First-principles data

At the r²SCAN+rVV10 level, C18H8N5S2 (P21/m) shows a mean Bader basin volume (C) of 9.8 Å³, a mean Bader basin volume (H) of 6.0 Å³, a mean Bader basin volume (N) of 19.9 Å³ and a mean Bader basin volume (S) of 20.8 Å³. According to r²SCAN shifted to the HSE06 gap, KTl₂TmF₆ (#14) has a refractive index at 589 nm (along b) of 1.67, a refractive index at 589 nm (at 24° from c) of 1.68 and a refractive index at 589 nm (at 10° from a) of 1.69. According to HSE06, K2Nd2IrO7 (R-3c) (remark: 4f levels left out) has a calculated band gap of 2.0 eV. At the r²SCAN+rVV10 level, C₁₂H₁₈N₄O₆U (#2) shows a magnetic moment of 0.0 μB per atom. At the r²SCAN+U level, CeCoF6 (R-3m) shows a Neel temperature of 9.4 K, a mean field temperature of 12 K, a Curie Weiss temperature of 9.3 K and a magnon bandwidth of 4.2 meV. At the r2SCAN level, Ba₂AuN₂ (#15) shows a magnetic moment of 0.1 μB per atom. According to r²SCAN+rVV10, KCuBr₃ (#14) has a nearest neighbours (Cu–Br) of 2.41 Å and a nearest neighbours (K–Br) of 3.21 Å. At the r2SCAN level, Er₂Ni₂In (#127) shows an elastic constant (C11) of 140 GPa, an elastic constant (C12) of 73.5 GPa, an elastic constant (C13) of 73.6 GPa, an elastic constant (C33) of 124 GPa, an elastic constant (C44) of 54.3 GPa and an elastic constant (C66) of 48.2 GPa.